DFT results

DD-PBE0 on HSE06 geometries gives a W_Zr center in baddeleyite (O2Zr) (charge +1, spin 1/2, about C1 symmetry, nucleus: Zr with 7 O at 2.05 to 2.27 Å, 3.44 Å from the atom with the most spin) (remark: hardly checked against measurements for such a metal; the isotropic part lacks core polarization) a ⁹¹Zr dipolar hyperfine term T (A∥ = a_iso + 2T) of -1.19 MHz.